Ga<sub>3</sub>Al<sub>3</sub>N<sub>5</sub>As in Pmm2 / DFT-r2SCAN / near-Fermi-level density of states (DOS, window half-width ≈ 0.4 eV): 0.078 states/eV per atom
W<sub>2</sub>VO<sub>6</sub> in P4<sub>2</sub>/mnm / DFT-PBEsol / total magnetic moment per atom: 0.18 Bohr magnetons per atom